Calculated properties

We ran r2SCAN+U on Fe₂NdBaO₅ [Pmma] and found that its average Bader charge of Ba is 1.57 e, its average Bader charge of Nd is 2.20 e, its average Bader charge of Fe is 1.57 e and its average Bader charge of O is -1.38 e.
When C₁₅H₁₄INO [P2₁] is calculated with r2SCAN+rVV10, the average Bader charge of C is 0.12 e, the average Bader charge of H is 0.05 e, the average Bader charge of O is -1.16 e, the average Bader charge of N is -1.34 e and the average Bader charge of I is 0.10 e.
When Nd₂NCl₃ [Pbcn] is calculated with DFT (r2SCAN), the average Bader charge of Nd is 2.04 e, the average Bader charge of N is -1.73 e and the average Bader charge of Cl is -0.79 e.
We ran DFT (r2SCAN) on Ga₂CuNi₅ [Pbam] and found that its average Bader charge of Ni is -0.17 e, its average Bader charge of Cu is -0.05 e and its average Bader charge of Ga is 0.44 e.
When Mg₂Sc₅ [I4/mmm] is calculated with DFT (r2SCAN), the average Bader charge of Mg is -0.38 e.
We ran r2SCAN+rVV10 on C₁₅H₁₀BrNO₂ [Cc] and found that its average Bader charge of C is 0.19 e, its average Bader charge of H is 0.07 e, its average Bader charge of O is -1.19 e, its average Bader charge of N is -1.31 e and its average Bader charge of Br is 0.09 e.
When iron(II,III) oxide (Fe₃O₄) [P2/m] is calculated with r2SCAN+U, the average Bader charge of Fe is 1.74 e and the average Bader charge of O is -1.31 e.
We ran DFT (r2SCAN) on Ga₂RhBa₂ [C2/m] and found that its average Bader charge of Ba is 1.10 e, its average Bader charge of Rh is -1.19 e and its average Bader charge of Ga is -0.50 e.